DFT results

| crystal | space group | case | functional | result |
|---|---|---|---|---|
| rhombohedral GaB3N3As | R3m | - | BEEF-vdW | ΔE_f -0.16 eV/atom |
| monoclinic LiC2O2 | C2/m | +1% (010) biaxial strain | mBEEF | V/N 11.1 A^3/atom |
| rhombohedral ordered CdS0.2Se0.4Te0.4 | R3m | constrained to the Hg5SSe2Te2 lattice | DFT (PBEsol) | average nearest-neighbour interatomic distance 2.653 Å; average distance from the Cd site to its 4 nearest neighbors 2.704 Å |
| trigonal Al2Ga2N3Sb | P3m1 | pressure: 5 GPa | hybrid DFT (HSE06) | density of states within about 0.2 eV of the Fermi energy 0.140 states/eV per atom |
| trigonal TiHf2S4Se2 | P3m1 | - | r2SCAN+D3(BJ) | ΔE_f -1.67 eV/atom |
| trigonal V6CO2 | P-31m | - | DFT (r2SCAN) | density of states within about 0.2 eV of the Fermi energy 0.761 states/eV per atom |
| monoclinic ordered ZrSi0.75Ge1.25 | Cm | - | DFT (r2SCAN) | V/N 17.7 A^3/atom |
| orthorhombic Mo3CrW2 | Amm2 | - | PET-OMat-S (machine-learned potential) | bulk elastic modulus 258 GPa |